Calculated properties

baddeleyite-type hafnium dioxide, S_O-Sc_Hf, defect charge 0, S = 1/2, O position (3 × Hf, d_avg = 2.08 Å), ~C1 point symmetry by PBEsol on HSE06 geometries (remark: this charge is never the stable one) => net spin on all the Hf atoms 0.03 electrons, net spin on all the O atoms 0.46 electrons, net spin on all the S atoms 0.49 electrons, net spin on all the Sc atoms 0.02 electrons